Bi₂La₆Sb₃Se in No. 12, (112̄) surface plane, Bi2La6Sb3Se termination above Bi2La6Sb3Se
functional: r²SCAN+rVV10
work function: 3.43 eV

Hf(S₀.₂₄₀₅Te₀.₇₅₉₅)₂ in No. 164, random solid solution
functional: r²SCAN+rVV10
mean nearest neighbour distances (Hf–S): 2.54 Å
mean nearest neighbour distances (Hf–Te): 2.88 Å

ordered ZnSe₀.₅S₀.₅ in No. 115, Se antisite on the Zn site
functional: r²SCAN with HSE06 band edges
zero phonon line (hole capture at charge -1): 2.01 eV
relaxation energy (hole capture at charge -1): 1.12 eV
mean phonon energy (hole capture at charge -1): 12 meV
lower bound on the Huang Rhys factor (hole capture at charge -1): 92.8
classical barrier to nonradiative capture (hole capture at charge -1): 0.17 eV
emission peak if radiative (hole capture at charge -1): 0.88 eV

Mg₂V₂O₇ (magnesium pyrovanadate) in No. 2, F dopant on an O site, 2i site at (0.13, 0.46, 0.79)
functional: r²SCAN with HSE06 band edges
unpaired electrons (charge +1): 0.00
unpaired electrons (charge 0): 1
unpaired electrons (charge -1): 0.00

monoclinic hafnium(IV) oxide in No. 14, pair made of a N dopant on an O site and a vacancy on the O sublattice
functional: DFT-r2SCAN
remark: N_O–v_O(+6) may not be converged; the host may rearrange around N_O–v_O(+5)
transition level above valence band (+6/+5): 0.26 eV

monoclinic zirconium(IV) oxide, pair made of a Ge dopant on a Zr site and a N dopant on an O site
functional: DFT-r2SCAN
lowest energy found relative to the nearest pair (charge -1, 4.63 Å apart): 0.30 eV
lowest energy found relative to the nearest pair (charge -1, 4.94 Å apart): 0.37 eV

Ca4Se3 in R-3m
functional: r²SCAN+rVV10
volume: 28.6 Å³/atom

RbIn5S8 in C2/m, Mg on In's site, site 2d at 0 0.5 0.5
functional: DFT-HSE06
transition level above valence band (+1/-1): 0.54 eV
transition level below conduction band (+1/-1): 1.79 eV

AgCuInGaTe4 in I-4, N on Te's site, in the growth that favours it most
functional: r²SCAN+rVV10 with HSE06 band edges
formation energy with Fermi level in mid gap: 2.52 eV

monoclinic aluminum orthoniobate, (010) surface plane, AlNbO₄ termination above AlNbO₄, from the bulk band edges
functional: DFT-HSE06
electron affinity: 4.66 eV

Y₃Gd₅O₁₂ in No. 24, (101) surface plane, GdO₃ termination above 2 Gd, from the bulk band edges
functional: DFT-r2SCAN
ionization energy: 4.79 eV

AlTi₂C in No. 166
functional: DFT-r2SCAN
energy of formation: -0.74 eV/atom

In₄CuAg₃Te₈ in No. 81, (101) surface plane, Te termination above Te, 2 In, Te, Te and 2 In, from the bulk band edges
functional: DFT-HSE06
ionization energy: 5.40 eV

AsS₂ in No. 4, N dopant on a S site, site at 0.32 0.51 0.98, multiplicity 2, Wyckoff letter a
functional: r²SCAN+rVV10 with HSE06 band edges
transition level above valence band (0/-1): 0.86 eV
transition level below conduction band (0/-1): 1.19 eV

Ca₂NI in No. 194, (0001) surface plane, a half layer of I termination above Ca, from the bulk band edges
functional: DFT-r2SCAN
ionization energy: 5.82 eV

HfCrAgS₄ in No. 74, (101) surface plane, a half layer of Cr termination above Ag, from the bulk band edges
functional: DFT-r2SCAN
electron affinity: 3.94 eV

γ-tellurium(IV) oxide, Cl dopant on an O site, site at 0.17 0.25 0.22, multiplicity 4, Wyckoff letter a
functional: r²SCAN with HSE06 band edges
unpaired electrons (charge +1): 0.00
unpaired electrons (charge 0): 1
unpaired electrons (charge -1): 0.00

HfSiO4 in I41/amd, Y on Hf's site next to interstitial H
functional: DFT-r2SCAN
transition level above valence band (0/-2): 4.23 eV

Ca₆Al₇O₁₆ (C12A7:e-) in No. 220, (100) surface plane, Al termination above Ca
functional: DFT-r2SCAN
work function: 3.17 eV
experiment: Ca6Al7O16 (C12A7 electride, I-43d): work function 2.4 eV

antiperovskite InLa₃O in No. 221, (100) surface plane, LaIn termination above La₂O
functional: r²SCAN+rVV10
work function: 2.74 eV

Zn₂As₂O₇ (zinc pyroarsenate) in No. 15, vacancy on the Zn sublattice, site (0.18, 0.31, 0.71), multiplicity 8, Wyckoff letter f
functional: DFT-HSE06
transition level above valence band (-1/-2): 1.48 eV
transition level below conduction band (-1/-2): 2.72 eV

La₂Mo₃O₁₂ (lanthanum(III) molybdate) in No. 15, (110) surface plane, O termination above a half layer of O, MoO, a half layer of O and O, from the bulk band edges
functional: DFT-r2SCAN
electron affinity: 4.42 eV

zinc gallium oxide spinel, Zn antisite on the Ga site
functional: DFT-HSE06
remark: further charges may be stable
transition level above valence band (0/-1): 1.00 eV
transition level below conduction band (0/-1): 3.40 eV

Pd(S₀.₂₅Se₀.₇₅)₂ in No. 61, random solid solution
functional: DFT-HSE06
gaps to the conduction edge at other points (near k = (0.29, 0.36, 0)): 0.84 eV

SrAu3Al2 in Pnma, Al and Au on each other's sites, charge: 0
functional: DFT-r2SCAN
energy to exchange two nearby atoms: 0.83 eV

TaNdSr₂O₆ in No. 14, H interstitial defect, growth conditions most conducive to defect formation
functional: r²SCAN with HSE06 band edges
formation energy with Fermi level in mid gap: 0.68 eV

Al₄Pt₃NiSr₂ in No. 115, (101) surface plane, 2 Sr termination above PtAl and, on the other side, NiAl termination above PtAl
functional: DFT-r2SCAN
mean surface energy: 1.20 J/m²
mean tensile surface stress averaged over directions: 0.8 N/m

Ba2CuWO6 in I4/mmm, (001) surface, ending in half a plane of Ba over O
functional: DFT-r2SCAN
empty surface states below conduction bottom: 0.16 eV
tensile surface stress averaged over directions: 1.1 N/m

Os₄NdB₄ in No. 86, (001) surface plane, Os₂B₂ termination above Nd
functional: DFT-r2SCAN
outer atoms move out from slab middle (B): -0.16 Å
outer atoms move out from slab middle (Os): -0.18 Å

CaSc2TiO6 in R3, Sc on Ti's site
functional: DFT-HSE06
remark: further charges may be stable
transition level above valence band (+1/0): 0.39 eV
transition level below conduction band (+1/0): 4.82 eV
transition level above valence band (0/-1): 0.74 eV
transition level below conduction band (0/-1): 4.47 eV

Mg15Cr in P-6m2, neutral Cr vacancy, Cr-rich
functional: DFT-r2SCAN
unrelaxed formation energy: 0.36 eV
change of net moment: 4.2 μB

MoTe₂ (molybdenum(IV) telluride) in No. 187, (0001) surface plane, Te termination above Mo
functional: r²SCAN+rVV10
cleavage energy: 14.6 meV/Å²
tensile surface stress averaged over directions: 0.0 N/m